Computed values

transition-state theory on PBEsol run on a single Mg adatom at a B step (with a triangular microfacet) of Pt(111) (remark: the same calculation in r2SCAN+rVV10 missed its lab check on barriers) finished: hopping rate per path for step descent at 25 °C = 36000 s⁻¹, hopping rate per path for step descent at 100 °C = 1.4e+06 s⁻¹, hopping rate per path for step descent at 250 °C = 9.6e+07 s⁻¹, hopping rate per path for step descent at 400 °C = 9.8e+08 s⁻¹
transition-state theory on PBEsol with r²SCAN+rVV10's prefactor run on isolated Zr adatom at the A step of stepped Re(0001) (square microfacet) (remark: the same calculation in r2SCAN+rVV10 missed its lab check on barriers) finished: hopping rate per path for step descent at 25 °C = 0.088 s⁻¹, hopping rate per path for step descent at 100 °C = 44 s⁻¹, hopping rate per path for step descent at 250 °C = 52000 s⁻¹, hopping rate per path for step descent at 400 °C = 2.6e+06 s⁻¹